Computed values

According to r2SCAN-L, a neutral Ga monovacancy (site 4 of 5) in Ga7 Mg1 Sr2 (P-4m2) (vs. pure elements, 30 atoms/cell) (remark: doubtful: it includes the strain energy of another functional's geometry) has a formation energy of 1.07 eV. At the MACE-MPA-0 (machine-learned potential) level, a neutral Y-on-Ga antisite in YRuGa (P-6m2) (36-atom cell, from the pure elements) shows a formation energy of 1.01 eV. At the hybrid DFT (HSE06) level, neutral Hf on the Au site in Au1 Hf1 Pd2 (P4/mmm) (vs. pure elements, 32 atoms/cell) (remark: doubtful: it includes the strain energy of another functional's geometry) shows a formation energy of 0.69 eV. At the PET-OMat-S (machine-learned potential) level, neutral interstitial Zn in ordered ZnS0.125Se0.875 (R3m) (vs. pure elements, 48 atoms/cell) shows a formation energy of 2.56 eV. According to MACE-MPA-0 (machine-learned potential), a neutral Te vacancy in USbTe (P4/nmm) (24-atom cell, from the pure elements) has a formation energy of 3.35 eV. At the r2SCAN+SOC level, neutral interstitial Cu in Cu3 Mo1 Te4 (P-43m) (vs. pure elements, 32 atoms/cell) (remark: doubtful: it includes the strain energy of another functional's geometry) shows a formation energy of 0.80 eV. At the hybrid DFT (HSE06) level, a neutral Mg monovacancy (site 2 of 4) in ordered Mg2Sn1.5Ge1.5O8 (P3m1) (vs. pure elements, 26 atoms/cell) (remark: doubtful: it includes the strain energy of another functional's geometry) shows a formation energy of 11.10 eV. According to DFT (PBEsol), a neutral Ca monovacancy (14-fold site) in Au4 Ca3 Sn1 (R-3m) (vs. pure elements, 32 atoms/cell) has a formation energy of 2.14 eV. At the hybrid DFT (HSE06) level, a neutral C interstitial in SnGe14C (P3m1) (48-atom cell, from the pure elements) (remark: doubtful: it includes the strain energy of another functional's geometry) shows a formation energy of -0.23 eV. According to hybrid DFT (HSE06), neutral S on the Se site (site 3 of 3) in ordered Cd0.875Zn0.125S0.625Se0.375 (P3m1) (vs. pure elements, 48 atoms/cell) (remark: doubtful: it includes the strain energy of another functional's geometry) has a formation energy of -0.11 eV. According to r2SCAN+D3(BJ), a neutral In monovacancy (site 2 of 7) in ordered In0.875Ga0.125Te0.25Se0.75 (Pm) (vs. pure elements, 32 atoms/cell) has a formation energy of 2.50 eV. At the DFT (r2SCAN) level, neutral Hg on the Zn site (site 2 of 7) in ordered Hg0.125Zn0.875Se0.125Te0.875 (Pm) (vs. pure elements, 32 atoms/cell) shows a formation energy of 0.91 eV. At the r2SCAN+rVV10 level, neutral Ni on the Cu site (next to 8 Al, 3 Cu and 3 Ni) in Al6 Co1 Cu3 Ni2 (Cmmm) (vs. pure elements, 24 atoms/cell) shows a formation energy of -0.84 eV. At the SevenNet-0 (machine-learned potential) level, a neutral In monovacancy (11-fold site) in Co1 Hf1 In5 (P4/mmm) (vs. pure elements, 28 atoms/cell) shows a formation energy of 0.40 eV. At the hybrid DFT (HSE06) level, a neutral C monovacancy (2-fold site) in calcium squarate (CaC4O4) (I4_1/amd) (vs. pure elements, 36 atoms/cell) shows a formation energy of 1.47 eV. According to DFT (PBEsol), a neutral Ti monovacancy (8-fold site) in Co3 Ti5 (P6_3/mcm) (32-atom supercell, Co-rich conditions) has a formation energy of 0.84 eV. At the SevenNet-0 (machine-learned potential) level, a neutral H interstitial in Br1 La5 Sb3 (P6_3/mcm) (vs. pure elements, 36 atoms/cell) shows a formation energy of -0.56 eV. At the MS-B86bl level, a neutral Pt monovacancy in Hf2 Pt1 Si2 (P4/mbm) (vs. pure elements, 40 atoms/cell) (remark: doubtful: it includes the strain energy of another functional's geometry) shows a formation energy of 3.59 eV. At the DFT (r2SCAN) level, neutral In on the Ga site in ordered In0.2Ga0.4Al0.4N (Imm2) (vs. pure elements, 30 atoms/cell) shows a formation energy of 1.44 eV. At the DFT (PBEsol) level, a neutral S monovacancy (site 6 of 6) in Ag9 B1 S6 (P1) (vs. pure elements, 32 atoms/cell) shows a formation energy of 0.89 eV. According to PET-OMAD-S (machine-learned potential), neutral Nb on the Hf site in C3 Hf2 Nb1 (P-3m1) (vs. pure elements, 24 atoms/cell) has a formation energy of 0.71 eV. According to DFT (PBEsol), a neutral N monovacancy (site 4 of 7) in Hf2 N7 Ti1 Zr4 (Cm) (vs. pure elements, 42 atoms/cell) has a formation energy of 2.99 eV. At the r2SCAN+rVV10 level, a neutral Al vacancy (site 1 of 2) in InGaAl2N4 (P-42c) (32-atom cell, from the pure elements) shows a formation energy of 9.49 eV. According to DFT (PBEsol), a neutral Mo monovacancy in Mo1 Sn2 (I4/mcm) (24-atom supercell, Mo-rich conditions) has a formation energy of 0.91 eV. According to WC, a neutral Al vacancy (3-fold site) in Ba4SrGaAl5 (P-6m2) (33-atom cell, from the pure elements) (remark: doubtful: it includes the strain energy of another functional's geometry) has a formation energy of 1.26 eV. According to MACE-MPA-0 (machine-learned potential), a neutral Li monovacancy (next to 3 Li and 3 N) in Cl3 Li6 N1 (P-3m1) (vs. pure elements, 40 atoms/cell) has a formation energy of 0.88 eV. According to r2SCAN+rVV10, neutral Sb on the Si site in Ni9 Sb1 Si2 (P4/mmm) (vs. pure elements, 48 atoms/cell) has a formation energy of 1.62 eV. According to DFT (PBEsol), a neutral S monovacancy (next to 1 Cd and 3 Zn) in ordered Cd0.4Zn0.6S0.6Se0.4 (Cm) (vs. pure elements, 30 atoms/cell) has a formation energy of 3.19 eV. At the HSE06+D3(BJ) level, neutral Nb on the Mo site in Mo1 Nb1 Se4 (R3m) (vs. pure elements, 24 atoms/cell) (remark: doubtful: it includes the strain energy of another functional's geometry) shows a formation energy of -0.79 eV. According to MACE-MPA-0 (machine-learned potential), a neutral Ar interstitial in Br6 K1 Na1 Te1 (P312) (vs. pure elements, 27 atoms/cell) (remark: doubtful) has a formation energy of 0.36 eV. At the DFT (r2SCAN) level, a neutral Cu monovacancy in Ca1 Cu1 Ni1 Si2 (I-4m2) (vs. pure elements, 25 atoms/cell) shows a formation energy of 1.18 eV. At the DFT (LDA) level, neutral Sn on the Zr site in Hf2 S10 Sn1 Zr2 (P-1) (vs. pure elements, 30 atoms/cell) (remark: doubtful: it includes the strain energy of another functional's geometry) shows a formation energy of 3.69 eV.